Computed values

Compound	Symmetry	System	Functional	Remark	Result
Be4SeO3	No. 215	-	r2SCAN+D4	doubtful	orientationally averaged effective hole mass (harmonic average) 0.749 m0
In2AlGaSSe3	No. 8	-	rVV10	-	orientationally averaged effective hole mass (harmonic average) 0.186 m0; Voigt–Reuss–Hill shear modulus 16.02 GPa; aggregate Young's modulus Y (VRH) 40.78 GPa; ω_max(Γ) of the simulation cell 354.1 cm-1; ΔE_mix vs. Cm In2Ga2SSe3 and Cm In2Al2SSe3 -6.454 meV atom⁻¹; Poisson's ratio νH in the Hill approximation 0.273
MgCdHg2S4	No. 121	-	TASK	-	orientationally averaged effective hole mass (harmonic average) 0.448 m0
Ca2ScTaO6	No. 148	-	MS0	-	orientationally averaged effective hole mass (harmonic average) 0.768 m0
Cs2SiClBr5	I4mm	-	DFT-PBEsol	doubtful	orientationally averaged effective hole mass (harmonic average) 1.183 m0
ZnZrO3	No. 161	-	mTASK	doubtful	orientationally averaged effective hole mass (harmonic average) 3.135 m0
Cs2HgGeSe4	No. 121	-	DFT (r2SCAN)	-	orientationally averaged effective hole mass (harmonic average) 0.766 m0
LuInW2O8	No. 164	-	DFT-PBEsol	-	orientationally averaged effective hole mass (harmonic average) 1.718 m0; Voigt–Reuss–Hill shear modulus 13.87 GPa; aggregate Young's modulus Y (VRH) 36.88 GPa; second-order elastic constant C11 77.13 GPa; second-order elastic constant C12 40.37 GPa
PbZn3TeSe3	No. 6	-	BEEF-vdW	doubtful	orientationally averaged effective hole mass (harmonic average) 0.744 m0
Mg2Zn4S5Te	No. 143	-	DFT (r2SCAN)	-	orientationally averaged effective hole mass (harmonic average) 0.487 m0
Ra2LaAsO6	No. 225	-	DFT-PBEsol	doubtful	orientationally averaged effective hole mass (harmonic average) 1.880 m0
CsCaP	No. 189	-	TASK	-	orientationally averaged effective hole mass (harmonic average) 1.365 m0
Sc2Al3N5	No. 44	-	TASK	doubtful	orientationally averaged effective hole mass (harmonic average) 3.704 m0
FeRhF6	No. 148	-	hybrid DFT (HSE06)	doubtful	orientationally averaged effective hole mass (harmonic average) 4.043 m0
RbNaBe2P2	No. 99	-	r2SCAN+D4	doubtful	orientationally averaged effective hole mass (harmonic average) 0.449 m0
MgZnPoTe	Cc	-	DFT (r2SCAN)	-	orientationally averaged effective hole mass (harmonic average) 0.319 m0
Gd3GaO6	No. 146	-	DFT (r2SCAN)	doubtful	orientationally averaged effective hole mass (harmonic average) 3.050 m0
Sr2IrH5	No. 107	-	rSCAN	-	orientationally averaged effective hole mass (harmonic average) 1.067 m0
CaPbC4N4S4	C2	-	optB88-vdW	doubtful	orientationally averaged effective hole mass (harmonic average) 1.538 m0
Li2TiF6	No. 162	-	DFT (LDA)	doubtful	orientationally averaged effective hole mass (harmonic average) 2.035 m0
MgZnO2	R3m	-1% biaxial strain in the (0001) plane	WC	doubtful	orientationally averaged effective hole mass (harmonic average) 0.746 m0
HfGeN2O	No. 107	-	DFT (r2SCAN)	-	orientationally averaged effective hole mass (harmonic average) 0.628 m0
KInSiGeO6	No. 5	-	DFT-PBEsol	doubtful	orientationally averaged effective hole mass (harmonic average) 3.690 m0
Ba3SrAu2O4Cl2	No. 8	-	DFT (r2SCAN)	-	orientationally averaged effective hole mass (harmonic average) 5.172 m0
Sr2YAgS4	No. 10	-	optB88-vdW	-	orientationally averaged effective hole mass (harmonic average) 0.590 m0
K2Li2SnSe4	C2/m	-	HSE12	doubtful	orientationally averaged effective hole mass (harmonic average) 0.696 m0
MgCdZn2Te4	No. 8	-	PBEsol+D3(BJ)	-	orientationally averaged effective hole mass (harmonic average) 0.235 m0
K2CdZnP2	No. 187	-	DFT-PBEsol	doubtful: the gap is so narrow that the bands may be inverted	orientationally averaged effective hole mass (harmonic average) 0.127 m0
NaGaSi	No. 194	-	TASK	-	orientationally averaged effective hole mass (harmonic average) 0.196 m0
KBa2AgBr6	R3	-	DFT-PBEsol	doubtful	orientationally averaged effective hole mass (harmonic average) 4.331 m0
ScAlBi2O6	Cm	-	MN15-L	-	orientationally averaged effective hole mass (harmonic average) 2.412 m0
Ag2In2Te3Se	No. 5	-	r2SCAN+D3(BJ)	-	orientationally averaged effective hole mass (harmonic average) 0.160 m0; ΔE_mix vs. I-42d AgInTe2 and I-42d AgInSe2 6.071 meV atom⁻¹